First-principles data

We ran r2SCAN+rVV10//rev-vdW-DF2 on SiH$_{2}$OC(CF$_{3}$)(CHC(CF$_{3}$)(O))_ad → hfac_ad + SiH$_{2}$_ad at the iridium (211) surface (hfac: hexafluoroacetylacetonate) (remark: the same calculation in rev-vdW-DF2 missed its lab check; a pose with a barely broken bond is lower) and found that its E$_{a}$ from the adsorbed reactant is 1.21 eV.
When an O atom (bonded to 2 Ga and 2 Zn at 1.86 to 2.11 Å) in amorphous ternary oxide containing gallium and zinc in a mole ratio of 2 to 1 (defect-free, melt-quenched sample 2) is calculated with LAK on r2SCAN geometries (remark: such values missed their lab check; a learned potential made the glass), the ¹⁷O quadrupolar coupling constant C_Q is 3.33 MHz.
When a Zn atom (bonded to 4 O; 3.71 Å from the defect) at an O vacancy (charge 0; the missing O was bonded to 3 In and 1 Zn; nearest metals In at 1.5 Å, In at 2.0 Å, In at 2.4 Å, Zn at 2.5 Å and Zn at 3.1 Å) in InGaZnO$_{4}$ in the amorphous phase is calculated with LAK on r2SCAN geometries (remark: such values missed their lab check; a learned potential made the glass), the C_Q(⁶⁷Zn) is 21.6 MHz.
We ran HSE06 on Cr on the Si site (Cr$_{Si}$) in β-Si$_{3}$N$_{4}$ (charge +1, spin 1/2, about Cs symmetry, nucleus: Si with 4 N at 1.72 to 1.77 Å, 3.06 Å from the atom with the most spin) and found that its Voronoi spin population of the atom is 0.003 electrons, its N$_{s}$↑ − N$_{s}$↓ in the atom's PAW sphere is 0.001 electrons and its p-projected spin magnetization within the atom's PAW sphere is 0.003 electrons.
We ran HSE06 ΔSCF on r2SCAN geometries on Se on the O site (Se$_{O}$) in sapphire (Al$_{2}$O$_{3}$) (charge 0, atom: O with 4 Al at 1.77 to 2.06 Å, 3.9 Å from the defect) (remark: such values missed their lab check) and found that its O 1s core-level shift relative to the perfect crystal is 0.40 eV.
We ran r2SCAN ΔSCF on HSE06 geometries on a Si atom (bonded to 2 O at 1.58 to 1.59 Å, 1 H at 1.67 Å and 1 Si at 2.34 Å; bonded to the added H; 1.1 Å into the Si from the interface) at a regular Si-Si bond with added H (charge +1; 1.9 Å into the Si from the interface) in a stack of SiO$_{2}$ film on the Si(001) substrate in model 2 (remark: atoms' shifts narrowly missed their lab check; one small model of the interface; the frozen core made Si's shifts 12% too large in test molecules) and found that its Si 2p chemical shift relative to the same atom in the absence of the defect is 1.07 eV.
When an O atom (bonded to 1 In and 2 Ga at 1.82 to 2.26 Å) in amorphous In-Ga-Zn oxide (In:Ga:Zn = 1:2:1) (defect-free, quenched sample 1) is calculated with LAK on r2SCAN geometries (remark: such values missed their lab check; a learned potential made the glass), the ¹⁷O quadrupolar coupling constant C_Q is 5.19 MHz.
When the reaction Y-O-H* + Hf(NMe2)4 → Y-O-Hf(NMe2)3* + HNMe2 (next cycle's ligand exchange; following O-H* + YCp3 → O-Y(C5H5)2* + CpH and then O-Y(C5H5)2* + H2O → O-Y(C5H5)(OH)* + CpH and then O-Y(C5H5)(OH)* + H2O → O-Y(OH)2* + CpH; the grafted Y is bonded to three O and one OH of the surface) on hydroxylated α-cristobalite SiO$_{2}$(101) with 4.9 single silanols per nm² (surface cell area 1.63 nm²) is calculated with r2SCAN+rVV10 (remark: a surface group had already gained or lost an atom, unlike in the equation; other bonds change too; the reference surface relaxed to a lower form; the starting fragment isn't quite the equation's), the ZPE(separated products) − ZPE(separated reactants) is 0.10 eV.